PBEsol on r²SCAN+rVV10 geometries run on short-circuited Mo(110)/HfO2(001)/Mo(110) capacitor with a polar Pca2_1 film, 8 cation planes thick, bcc Mo strained to fit the film, abrupt single-domain model, polarization counted from cubic fluorite, with 1/2 O removed for each outermost cation at its top interface, polarized away from the top interface (remark: not checked against measurements; includes any change in the interface's reconstruction) finished: energy change from the stoichiometric interface (relative to O2 at 0 K, uncorrected) = 4.25 eV per O removed
vdW-DF2 run on dicobalt hexacarbonyl tert-butylacetylene adsorbed on bare RuAl(110), non-dissociative adsorption, θ = 1.00 nm⁻² (remark: partly dissociated, with a bond stretched by over 18%; at best metastable, as a reacted form is lower in r2SCAN+rVV10) finished: shortest bond from adsorbate C to surface Ru = 2.00 Å
r2SCAN meta-GGA run on amorphous In-Ga-Zn oxide (In:Ga:Zn = 1:3:6), O atom (bonded to 1 Ga and 3 Zn; 3.20 Å from the defect) at an O vacancy holding one H (charge -1; as H on metal; the missing O was bonded to 1 Ga and 3 Zn; nearest metals Zn at 1.7 Å, Ga at 1.8 Å, Zn at 2.1 Å, Zn at 2.1 Å and Ga at 3.4 Å) (remark: not checked against measurements; a learned potential made the glass; it may ionize in a larger cell; metals trap two of the electrons, and in HSE06 such forms are almost never as stable as charge +1; without the cell's charged background, about 0.2 eV higher per unit of positive charge; with the core hole its sign may differ) finished: initial-state O 1s binding-energy shift (relative to its element's mean in the defect-free film) = 0.56 eV, initial-state O 1s binding-energy shift (relative to the same atom without the defect) = -0.12 eV
r²SCAN+rVV10 run on a-Si3N4 surface (4.3 NH2 nm⁻², 4.3 NH nm⁻²), band of the rock of NH2 bonded to Si (3 modes per cell) at the reacting site before the step N-H* + Hf(NMe2)4 → N-Hf(NMe2)3* + HNMe2, cell area 1.2 nm² (remark: such values missed their lab check in r2SCAN+rVV10; one small patch, and a learned potential made the glass) finished: harmonic wavenumber (intensity-weighted mean) = 857 cm-1, harmonic wavenumber with D in place of H = 691 cm-1
BEEF-vdW + harmonic transition-state theory on rescaled rev-vdW-DF2 geometries and vibrations run on diffusion of subsurface O toward the Co/Si-terminated CoSi(100) surface, O coverage 10.3 atoms/nm² (8 per cell), most weakly bound atom moving from its most stable subsurface site (depth ≤ 2.15 Å) to its most stable surface site, the rest staying adsorbed (remark: not checked against measurements; the highest saddle may be that of a move along the surface; the saddle leads to a state with another adatom moved) finished: log10 of the rate constant in s⁻¹ (200 °C) = 10.6, log10 of the rate constant in s⁻¹ (300 °C) = 11.1, log10 of the rate constant in s⁻¹ (400 °C) = 11.4
HSE06 ΔSCF on r²SCAN+rVV10 geometries run on clean m-ZrO2(-111), C atom (bonded to H, O and 2 C) of intact adsorbed AlMe2(OiPr), areal coverage of 0.75 per square nanometer (remark: not checked against measurements) finished: core-level C 1s binding-energy shift (relative to C bonded to H, O and 2 C in gaseous AlMe2(OiPr)) = -0.30 eV
LAK with a full core hole on r²SCAN geometries run on amorphous In-Ga-Zn-O (In:Ga:Zn = 3:2:1), O atom (neighbours Ga at 1.84 Å (which has 4 O), In at 2.11 Å (6 O), In at 2.14 Å (5 O); 2.73 Å from the defect) at an O vacancy (charge 0; the missing O was bonded to 1 In and 2 Ga; nearest metals In at 1.7 Å, Ga at 1.8 Å, Ga at 2.6 Å, Ga at 3.1 Å and In at 3.8 Å) (remark: such values missed their lab check; a learned potential made the glass) finished: shift of the onset of the O K-edge absorption (relative to the same atom without the defect) = 0.09 eV, shift of the centroid of the O K-edge absorption (relative to the same atom without the defect) = -0.13 eV
TASK on r²SCAN geometries run on F-43m ZnSe with [Sb_Se] = 1.4×10²¹ cm⁻³ (6.25% of Se sites), neutral dopants in a periodic supercell, undoped r2SCAN lattice parameters, without SOC (remark: not checked against measurements; its carriers are neither clearly free nor bound) finished: shift of the conduction band edge on doping (aligned at the host's cores) = 0.194 eV, spectral weight kept by the conduction band edge = 95 %, share of the conduction band edge on Sb = 2.6 %, spin splitting of the conduction band edge (minority minus majority) = 0.010 eV
B3LYP-D4/C-PCM run on the aqueous cleavage of the Si-H bond of Si(GeH3)3-H (a cluster model of SiGe) by acid hydrolysis with H3O⁺, 3 further explicit waters, etchant at 1 mol/L, direct path with no adduct (remark: this method missed its lab check; probably too high, as the hydronium must stay beside the bond) finished: Gibbs energy rise at 25 °C (between the two points that set ωB97M-V's barrier) = 146.9 kJ/mol
rev-vdW-DF2 run on Ti2 cluster adsorbed on Si(111) with 1 ML H (H to top Si atom ratio of 1:1), energetically lowest form found, including reactive binding to the surface (remark: the same calculation in r2SCAN+rVV10 missed its lab check; it reacts with the surface, and a lower structure may well be missing) finished: binding energy per atom against isolated adatoms (positive if bound) = 0.56 eV
RPBE on rescaled r²SCAN geometries run on Al3Ir (space group P63/mmc), free-standing 0.45 nm diameter [0001] nanowire, 8 atoms per repeat, as Al6Ir2 (remark: partly reconstructed from the ideal cut; run without spin, though it may be magnetic) finished: density of states at the Fermi level = 0.895 states/(eV atom)
HSE06 ΔSCF on r²SCAN geometries run on monoclinic HfO2 (space group P21/c), F on O's site next to Sc on Hf's site, charge 0, on the O site with 3 Hf at 2.04 to 2.14 Å, atom: F with 2 Hf at 2.13 to 2.25 Å, 1 Sc at 2.19 Å and 4 O at 2.52 to 2.76 Å, part of the defect (remark: such values missed their lab check, which had only other elements) finished: core-level F 1s binding-energy shift (relative to F on O's site at charge +1) = -0.52 eV
HSE06 on r²SCAN geometries run on amorphous In-Ga-Zn oxide (In:Ga:Zn = 1:1:4), Zn atom (bonded to 3 O; to 4 O without the defect; 1.66 Å from the defect) at an O vacancy (charge 0; the missing O was bonded to 4 Zn; nearest metals Zn at 1.6 Å, Zn at 1.7 Å, Zn at 1.8 Å, Zn at 1.8 Å and Ga at 3.5 Å) (remark: such values missed their lab check; a learned potential made the glass; the sign means little, as η is near 1) finished: quadrupole coupling C_Q of ⁶⁷Zn = 11.5 MHz
r²SCAN with a full core hole run on amorphous In-Ga-Zn-O (In:Ga:Zn = 2:1:3), O atom (neighbours Zn at 1.92 Å (which has 4 O), Zn at 1.95 Å (4 O), In at 2.23 Å (6 O), Zn at 2.37 Å (5 O)), quenched structure 7, no defects, broadening of 1 eV, energy axis shifted so the ZnO peak matches experiment (remark: not checked against measurements; a learned potential made the glass) finished: peak cross-section of the O K-edge absorption (1st of 2 peaks) = 1.13 Mb, peak cross-section of the O K-edge absorption (2nd of 2 peaks) = 0.70 Mb
LDA + Kubo-Greenwood on PBEsol geometries run on amorphous-phase Ru36Ta24N40, melt-quench model, fixed atomic positions (remark: the same calculation in r2SCAN missed its lab check on glasses; the true value may be far higher, owing to localization; its elements have begun to separate, so it may depend on the cell's size; a learned potential made the glass) finished: residual resistivity = 272 μΩ cm
r²SCAN+rVV10//rev-vdW-DF2 run on the reaction Ru(dmpd)2* → Ru(CH3C(CH2)CHC(CH2)CH2)(dmpd)* + H* on Ru(10-15) precovered with 11.8 H per nm², 1.69 nm² cell, dmpd: 2,4-dimethylpentadienyl (remark: the same calculation in rev-vdW-DF2 missed its lab check on clean surfaces' barriers; an adsorbed state may be short-lived) finished: activation barrier from the adsorbed reactant = 0.72 eV
r2SCAN meta-GGA run on a-GaZnO (Ga:Zn = 5:1), Ga atom (with a share of the trapped electrons; neighbours O at 1.90, 1.93 and 1.94 Å; nearest metal Ga at 2.63 Å; 1.68 Å from the defect) at an O vacancy (charge 0; the missing O was bonded to 3 Ga; nearest metals Ga at 1.6 Å, Ga at 1.7 Å, Ga at 2.3 Å, Ga at 3.2 Å and Ga at 3.3 Å) (remark: not checked against measurements; a learned potential made the glass; includes a lasting rearrangement of the glass; with the core hole its sign may differ) finished: initial-state Ga 1s binding-energy shift (relative to its element's mean in the defect-free film) = 0.18 eV, initial-state Ga 1s binding-energy shift (relative to the same atom without the defect) = -0.03 eV
r2SCAN meta-GGA run on V_Si–H complex near the interface of HfO2 on Si(001), 3.1 Å deep in Si, interface 1, top HfO2/Si(001) interface (remark: one site in one model; not checked against measurements) finished: binding energy (positive if bound) relative to a free H atom (charge -1 before and after) = 3.14 eV, binding energy (positive if bound) relative to a free H atom (charge -2 before and after) = 2.78 eV
RPBE run on CaO (burnt lime) (space group Fm-3m), under (110)[1-10] shear, all other stress components relaxed finished: true shear stress (at 1.4% shear strain) = 0.84 GPa, true shear stress (at 3.5% shear strain) = 2.07 GPa, true shear stress (at 7% shear strain) = 3.98 GPa, true shear stress (at 10.5% shear strain) = 5.60 GPa
r²SCAN+rVV10//rev-vdW-DF2 run on the reaction Ti(CH3)2Cp2* + H* → Ti(CH3)Cp2* + CH4* on N/Ti-terminated TiN(100) (remark: this method puts whole depositions too far uphill) finished: reaction energy (each species adsorbed separately) = -1.44 eV
HISS + one-dimensional multiphonon theory with HSE06 coupling run on 4H-carborundum, defect pair of a beryllium atom occupying a silicon lattice site and a titanium atom occupying a silicon lattice site, first defect on the hexagonal (h) and second on the cubic (k) Si site, net magnetic moment 1 μB when the charge is -1 and 0 μB when it is -2 (remark: the carrier changes its orbital on the way; from an extrapolated curve; other routes probably dominate; near or past the s-wave limit, so it only shows fast capture; such values missed their lab check badly, and real capture can be far faster) finished: direct multiphonon capture cross-section at 300 K (hole capture at charge -2) = 7.4e-14 cm²
r²SCAN+rVV10 run on 2-atom Mg cluster on the Ir(111) surface, lowest-energy flat-lying configuration finished: shortest Mg-Mg distance within the cluster = 3.37 Å, shortest distance to a surface Ir atom = 2.60 Å, net Bader charge on the cluster = 2.67 e, net Hirshfeld spin moment on the cluster = 0.0 μB, adhesion energy against the free cluster frozen in this shape (positive if bound) = 5.67 eV
transition-state theory on HSE06//r²SCAN+rVV10 run on a single Mn adatom on monolayer h-BN under 1.5% of biaxial tension (remark: the same calculation in r2SCAN+rVV10 missed its lab check on barriers; a barrier under about 0.01 eV isn't resolved; the prefactor is assumed, and may be tenfold off; only a scale, as the barrier is under 3 kT) finished: rate per path of hopping in the easiest direction (25 °C) = 5.7e+12 s⁻¹, rate per path of hopping in the easiest direction (100 °C) = 7.3e+12 s⁻¹, rate per path of hopping in the easiest direction (250 °C) = 1e+13 s⁻¹, rate per path of hopping in the easiest direction (400 °C) = 1.4e+13 s⁻¹
RPBE//rev-vdW-DF2 run on Ni(CH2CHCH2)2/NiSi(111) adsorption system (Ni/Si-terminated, 2.6 N(CH3)2/nm² preadsorbed), surface cell area 1.16 nm² (remark: the same calculation in rev-vdW-DF2 missed its lab check on clean surfaces; the layer rearranges into a higher form than its reference, and a lower one may exist; it binds differently on the clean surface) finished: change in adsorption energy from the clean surface (positive if weaker) = 2.53 eV